r2SCAN+U gives orthorhombic CoFeO(PO4) (space group #62) a valence-band separation Ev1 − Ev2 within the VBM spin channel of 0.00 eV.